cleavage of free SnCl2(AsH3)⁺ into SnCl(AsH3) and Cl with the charge retained on the Cl fragment by ωB97M-V//ωB97X-D3(BJ) (remark: not checked against measurements) -> ΔE_diss(0 K) 8.23 eV
gas-phase dissociation RhMeCl2⁻ → RhMeCl + Cl⁻ by ωB97M-V//ωB97X-D3(BJ) (remark: not checked against measurements) -> ΔE_diss(0 K) 2.68 eV
low-density a-InGaZnO4 model with ρ = 4.75 g·cm⁻³, O atom (of those within 4 Å) whose 1s level changes most at an O vacancy (charge 0) by HSE06 ΔSCF on r²SCAN geometries (remark: not checked against measurements; a learned potential made the glass; some sites aren't minima in HSE06; some sites include a lasting rearrangement of the glass) -> ΔEB(O 1s) relative to the O average in the defect-free film (mean of 30 sites) -0.20 eV, XPS binding-energy shift of O 1s from the oxygen average in the defect-free film (lowest value among 30 sites) -1.06 eV, ΔBE(O 1s) relative to the O mean in the defect-free film (max of 30 sites) 0.67 eV, intersite spread in the chemical shift of the O 1s photoelectron binding energy (1σ, 30 sites) 0.49 eV, ΔBE(O 1s) vs. the defect-free film's O mean, avg. of the 5 sites bonded to 2 In + 1 Ga -0.32 eV, ΔBE(O 1s) vs. the defect-free film's O mean, avg. of the 5 sites bonded to 2 In + 1 Zn -0.52 eV
clean Ge(001)-2x1, reaction Si3H8(g) → SiH(SiH3)2* + H* (dissociative adsorption) at the two atoms of one dimer (bare Ge and bare Ge), 2.56 nm² cell by transition-state theory on rev-vdW-DF2//r²SCAN+rVV10 (remark: r2SCAN+rVV10 missed its lab check on barriers) -> log10 of the number of barrier crossings per second per free site from the gas at 1 Torr, 300 °C 0.5, log10 of the number of barrier crossings per second per free site from the gas at 1 Torr, 400 °C 0.4, log10 of the number of barrier crossings per second per free site from the gas at 1 Torr, 500 °C 0.3, log10 of the surface reaction rate constant in s⁻¹, starting from the adsorbed state, at 300 °C 7.6, log10 of the surface reaction rate constant in s⁻¹, starting from the adsorbed state, at 400 °C 8.3, log10 of the surface reaction rate constant in s⁻¹, starting from the adsorbed state, at 500 °C 8.8
wurtzite GaN (P63mc, no. 186), gallium vacancy complexed with interstitial fluorine, in its lowest form at each charge by DFT-HSE06 (remark: not checked against measurements) -> lowest eigenvalue of the elastic dipole tensor in charge state -2, with the Fermi level at the VBM (positive for lattice expansion) 8.5 eV, intermediate principal value of the elastic dipole tensor (positive = expansive) for charge state -2, Fermi level at the VBM 9.8 eV, most positive principal value of the elastic dipole tensor for charge state -2, Fermi level pinned at the VBM (positive for an expansive defect) 13.5 eV
NiSi2 (Fm-3m, no. 225), suspended (111)-oriented film, 1.55 nm in thickness,, 15 atomic layers, both faces Si-terminated and cut 0.78 Å above the next Ni layer by DFT-r2SCAN -> Fermi-level DOS per atom 0.270 states/(eV atom)
RuAl/Hf0.5Zr0.5O2/RuAl capacitor (polar Pca2_1 (001) film, (110) electrodes, short-circuited), 8 cation planes thick, ordered alloy, CsCl-type RuAl strained to fit the film, abrupt single-domain model, polarization counted from cubic fluorite by r²SCAN+rVV10 (remark: the same calculation in HSE06 missed its lab check) -> electron Schottky barrier height with polarization pointing away from the interface 1.70 eV, electron barrier height for polarization directed toward the interface 1.57 eV, hole injection barrier at the electrode from which the polarization points away 2.91 eV, p-type Schottky barrier with polarisation pointing towards the interface 3.05 eV
monoclinic HfO2 (P21/c), S on O's site next to Sr on Hf's site, charge +4, at a 3-fold site of O, C1 symmetry, local vibrational mode: the highest of 3, mainly a stretch of O-S by DFT-r2SCAN (remark: its lab check passed, but had no case like this) -> harm. freq. 944 cm^-1, ω_harm (³²S → ³⁴S at the defect S atom) 935 cm^-1, harmonic vibrational frequency with ¹⁸O substituted for ¹⁶O at an O site 1.54 Å from the defect S atom 913 cm^-1
porous organosilicate glass (SiCOH) with two methyl groups to three Si (modelled as Si27C18O45H54), reaction Si-O + HBr → Si-Br + H-O of one molecule with one Si-O bond, at one 1.64 Å bond picked for a low transition state, with the attacked Si bonded to 3 O and 1 C, and the leaving O to 2 Si at an angle of 128° to the bond by r²SCAN+rVV10 (remark: this method missed its lab check on reaction energies; the glass is a bond-switching model) -> reaction energy relative to the gas-phase molecule and the pristine glass (negative = exothermic) -0.17 eV
reaction Al(acac)Cl2* → Al(acac)Cl* + Cl* on Al-terminated θ-CuAl2(001), acac: acetylacetonate by optB88-vdW//rev-vdW-DF2 (remark: the same calculation in rev-vdW-DF2 missed its lab check; an adsorbate has partly split) -> intrinsic activation energy of the surface step, from the adsorbed reactant 0.30 eV
Pt (Fm-3m, no. 225), H interstitial at the (111) intrinsic stacking fault by RPBE on r²SCAN geometries (remark: not checked against measurements) -> minimum segregation energy over the fault sites (E_seg < 0 when bound) -0.095 eV
iridium (211) substrate carrying an adsorbed layer of atomic oxygen, 1.09 nm² cell by RPBE//rev-vdW-DF2 -> average formation energy per adsorbate at a coverage of 0.9 nm⁻², relative to gas-phase O2 -2.28 eV, average formation energy per adsorbate at a coverage of 3.7 nm⁻², relative to gas-phase O2 -2.01 eV, average formation energy per adsorbate at a coverage of 5.5 nm⁻², relative to gas-phase O2 -1.68 eV, average formation energy per adsorbate at a coverage of 7.3 nm⁻², relative to gas-phase O2 -1.53 eV, average formation energy per adsorbate at a coverage of 9.1 nm⁻², relative to gas-phase O2 -1.36 eV, average formation energy per adsorbate at a coverage of 11.0 nm⁻², relative to gas-phase O2 -1.18 eV
a-InGaZnO (In:Ga:Zn = 1:1:2), O atom (bonded to 1 Ga and 2 Zn; 3.87 Å from the defect) at interstitial H (charge +1; as a hydroxyl; nearest metals Zn at 2.6 Å, In at 2.6 Å, In at 2.8 Å, Zn at 2.8 Å and Ga at 3.0 Å) by HSE06 on r²SCAN geometries (remark: such values missed their lab check; a learned potential made the glass) -> ¹⁷O NMR quadrupolar coupling parameter C_Q 5.31 MHz
gaseous MoCl2(NCMe), name: (acetonitrile)dichloromolybdenum by ωB97M-V//ωB97X-D3(BJ) (remark: a ground state's spin is unsure) -> Mo 4d character of the excess-electron orbital in the relaxed anion 63 %, Cl 3p character of the excess-electron orbital in the relaxed anion 17 %, Mo 5s character of the excess-electron orbital in the relaxed anion 6 %, N 2p character of the excess-electron orbital in the relaxed anion 5 %, root-mean-square radius of the excess electron's orbital at the optimized anion geometry 1.7 Å
clean RuAl(110), O atom (in OS; bonded to S, and to Al and Ru of the surface) of reacted SOCl2 (split into OS (on Al and Ru) and 2 × Cl (on Al and Ru)), coverage 1.00 per nm² by PBEsol ΔSCF on r²SCAN+rVV10 geometries (remark: not checked against measurements; other products may be lower) -> O 1s XPS chemical shift referenced to O bonded to S in the free SOCl2 molecule after addition of the adsorbate-free surface's work function -4.01 eV
the gas-phase dissociation Si(vinyl)F3⁺ → SiF3 + C2H3⁺ by ωB97M-V//ωB97X-D3(BJ) (remark: not checked against measurements) -> ΔE_diss(0 K) 2.59 eV
Al(CH3)ClF adsorbed on an aluminum-terminated γ-TiAl(110) slab by RPBE//rev-vdW-DF2 (remark: the same calculation in rev-vdW-DF2 missed its lab check) -> energy of adsorption (negative = exothermic) -1.12 eV, formation energy referenced to solid Al and gas-phase CH4, HCl, HF and H2 -2.77 eV
substitutional Ru at the Pt site 4.0 Å below the Si-terminated PtSi(011) surface, axes b < a < c by BEEF-vdW on rescaled rev-vdW-DF2 geometries (remark: the same calculation in rev-vdW-DF2 missed its lab check on pure metals) -> formation energy of substitutional Ru on the Pt site (referenced to the elemental solids) -0.25 eV
argutite (GeO2), substitutional arsenic on the germanium site, charge +1, no free-carrier scattering, averaged over directions by PBEsol (partly with r²SCAN force constants) + T-matrix and Boltzmann transport (remark: the same calculation in r2SCAN missed its lab check on dopants that give free carriers; the defect's scattering is probably a little low; the change in the bonds probably reaches beyond the atoms calculated) -> kL (300 K, defect conc. 1e17 cm⁻³) 44.9 W/m·K, phonon heat conductivity for 1 × 10¹⁸ defects per cubic centimetre at room temperature 44.9 W/m·K, lattice thermal conductivity at room temperature for a defect concentration of 1 × 10¹⁹ cm⁻³ 44.8 W/m·K, κph (T = 300 K, N_def = 1 × 10²⁰ cm⁻³) 43.3 W/m·K, kL (300 K, defect conc. 1e21 cm⁻³) 34.8 W/m·K
reaction TiCl* + H* → Ti* + HCl* on Si-terminated TiSi(210) (axes b < c < a) by r²SCAN+rVV10//rev-vdW-DF2 (remark: the same calculation in rev-vdW-DF2 missed its lab check; no saddle was found on the path) -> Ea along the proposed path (from separately adsorbed reactants) 2.61 eV
the gas-phase reaction Al(C2H5)2I → Al(C2H5) + CH3CH2I by rev-vdW-DF2//PBE0-D3(BJ) (remark: not checked against measurements) -> ΔrH(298 K) 277.4 kJ mol⁻¹
monoclinic Hf0.5Zr0.5O2, space group P21/c, doped with bismuth (12.5% of cation sites) and containing 3.12% compensating oxygen vacancies, stress-free, one quasi-random Hf14Zr14Bi4O62 cell by DFT-r2SCAN (remark: not checked against measurements) -> mean optical dielectric constant 4.83
the reaction CH4* → CH3* + H* on Ru(0001) by RPBE//rev-vdW-DF2 (remark: the reactant is unbound in this method, so this means little) -> intrinsic activation energy of the surface step, from the adsorbed reactant 0.97 eV
gas-phase dissociative electron attachment e⁻ + MoCl(OEt) → MoCl⁻ + OEt by PBE0-D3(BJ)//ωB97X-D3(BJ) (remark: not checked against measurements; a ground state's spin is unsure; a structure keeps a stray imaginary mode) -> 0 K thermochemical threshold energy 2.27 eV
w-GaN:Lu with Lu at 16.7% of cation sites, stress-free, one quasi-random Ga40Lu8N48 cell, single domain by DFT-r2SCAN (remark: the same calculation in r2SCAN+rVV10 missed its lab check) -> piezoelectric modulus d33 6.1 pm/V, piezoelectric modulus d31 -2.7 pm/V, piezoelectric modulus d15 -3.4 pm/V, thin-film piezoelectric coefficient d33,f along c, substrate-clamped 4.03 pm/V
gas-phase reaction Si2Cl6 → SiCl4 + SiCl2 by transition-state theory on ωB97M-V//PBE0-D3(BJ) with Lindemann falloff (remark: this method missed its lab check on main-group rates) -> log10 k (s⁻¹) at 300 °C in 100 Pa N2 -3.5
OH-terminated amorphous Al2O3 (7.2 OH nm⁻²), reaction Ru(tmm)(CO)3 → Ru(tmm)(CO)2* + CO (Ru(tmm)(CO)3 = tricarbonyl(trimethylenemethane)ruthenium) at a full inhibitor layer of aniline (bound by aniline + OH* → C6H6N* + H2O; 4.5 per nm²), less one molecule per cell,, 1.11 nm² cell, gas at 10 Pa by transition-state theory on r²SCAN+rVV10 (remark: not checked against measurements; from a constrained structure, not a true saddle; one patch of a glass that a learned potential made; the slab has a lower form; with estimated vibrations) -> log₁₀ of the Arrhenius prefactor for the surface reaction starting from the adsorbed state, in s⁻¹, at 250 °C 13.4, log10 of the first-order rate constant for reaction of the adsorbed species, in s⁻¹, at 250 °C -22.2
CuAu-ordered Ga0.5Al0.5As (P-4m2, no. 115), substitutional titanium on the aluminum site, an ordered alloy by DD-RSH-CAM -> distance between Ti and its nearest neighbor As in the +1 charge state 2.46 Å, Ti off-site displacement, q = +1 0.02 Å, distance between Ti and its nearest neighbor As in the 0 charge state 2.52 Å, Ti off-site displacement, q = 0 0.02 Å, distance between Ti and its nearest neighbor As in the -1 charge state 2.56 Å, Ti off-site displacement, q = -1 0.01 Å
free pair of neutral hydrogen and fluorine atoms, lowest electronic state found, positive if the F end is positive by scalar-relativistic r²SCAN -> dipole moment with the atoms 0.6 Å apart -1.34 D, dipole moment with the atoms 0.7 Å apart -1.47 D, dipole moment with the atoms 0.8 Å apart -1.61 D
interstitial Mg in amorphous Si3N4, Fermi level at mid-gap by DFT-r2SCAN (remark: not checked against measurements; a learned potential made the glass; no lower charge was tried; the guest binds to a flaw of the glass in some cells) -> thermodynamically stable charge state 0.00 e
gaseous CoCl2(AsH3), name: (arsine)dichlorocobalt by ωB97M-V without VV10//ωB97X-D3(BJ) -> μ_tot 4.89 D
ordered Hf0.5Zr0.5O2 (Pc, no. 7), substitutional silicon on the hafnium site complexed with an oxygen interstitial, polar orthorhombic phase, Hf and Zr in alternate (001) planes, charge +2, on the O site with 2 Hf at 2.13 to 2.25 Å and 2 Zr at 2.13 to 2.26 Å, atom: Si with 4 O at 1.63 to 1.74 Å, part of the defect by DFT-r2SCAN -> Si Bader charge q (ground state) 3.18 e